beta-trisilicon tetranitride, neutral N vacancy (V_N) (site 1 of 2), N-rich limit, 28-atom supercell / MACE-MPA-0 (machine-learned potential) / E_f 4.79 eV
Cd5S4Se in R3m, (11-20) surface, 8.3 Å film / r²SCAN / electron affinity (EA) 4.18 eV
Hf2O8TiZr in C222, orthorhombic, S replacing O (S_O) (next to 1 Hf, 1 Ti and 1 Zr), site fraction 1/32 / r²SCAN (remark: doubtful: it includes the strain energy of another functional's geometry) / substitution energy 4.21 eV
zinc selenogallate in I-4, tetragonal, biaxially strained by +3% in the (001) plane / HSE / calculated maximum gap around the Fermi energy 2.166 eV / calculated electronic gap between occupied and empty levels 2.166 eV [lab value: unstrained ZnGa2Se4 (defect chalcopyrite, I-4): band gap 2.2 eV (298 K, approximate)]
C2SiW in P63mc, hexagonal, neutral W vacancy (V_W), cell size N_atoms = 32 / LAK / density of states within about 0.4 eV of the Fermi energy 0.279 states/eV per atom
Mn4Se3Te in Amm2, orthorhombic, nanosheet, 1-layer / PBE+D3(BJ) / cleaving energy 0.50 J/m2
HfTiO4 in P21212, neutral Hf-on-Ti antisite, 24-atom cell, from the pure elements / MACE-MPA-0 (machine-learned potential) / E_f -1.66 eV
Ni3Pt in C2/m, monoclinic, (1 0 0)-oriented surface, thickness t = 4.2 Å / GGA-PBEsol (remark: doubtful: it includes the strain energy of another functional's geometry) / specific surface energy 2.43 J/m2
rutile vanadium(IV) oxide, (1 0 0)-oriented surface, thickness t = 6.9 Å / GGA-PBE (remark: doubtful: it includes the strain energy of another functional's geometry) / specific surface energy 0.67 J/m2
O4RuV in P21/c, monoclinic, (0 1 0)-oriented surface, thickness t = 7.1 Å / GGA-PBE / work function φ 5.17 eV
CHf2S in R-3m, rhombohedral / GGA-PBE (remark: doubtful) / density of states within about 0.4 eV of the Fermi energy 0.285 states/eV per atom
Au2Br3Cl3Cs2 in Fmm2, orthorhombic, (1 1 0)-oriented surface, thickness t = 16.1 Å / vdW-DF2 (remark: doubtful: the k-mesh, or the interpolation on it, may be too coarse) / electron affinity (EA) 5.73 eV
GePt4Si3 in Pm, monoclinic, Al replacing Si (Al_Si) (site 2 of 3), site fraction 1/12 / GGA-PBE (remark: doubtful: it includes the strain energy of another functional's geometry) / substitution energy -0.96 eV
MoS3Se3W2 in Cm, monoclinic / PET-OMat-S+D3(BJ) (machine-learned potential) / lowest optical-branch frequency at the BZ center (negative for an imaginary mode) 100.7 cm^-1
GeSi3 in R3m, rhombohedral / GGA-PBEsol / formation enthalpy 0.02 eV per atom
tantalum(IV) selenide in P63/mmc, hexagonal / r²SCAN (remark: doubtful) / density of states within about 0.4 eV of the Fermi energy 0.622 states/eV per atom